Simulation summary

With TASK on r²SCAN geometries, we obtain for Si3Ge:Tl (P-4m2, [Tl] = 3.8×10²⁰ cm⁻³, 1.04% of Si sites) (ordered alloy, charge-neutral dopants repeated periodically, Si_2Ge_2-coordinated site, cell at the pristine-host r2SCAN lattice, site symmetry mm2 (C2v), spin-orbit omitted) (remark: not checked against measurements; another form is close in energy, and other methods may prefer it) a shift on doping of the fourth-lowest level into which the valence band edge splits of 0.215 eV and a spectral weight of the fourth-lowest level into which the valence band edge splits of 36 %.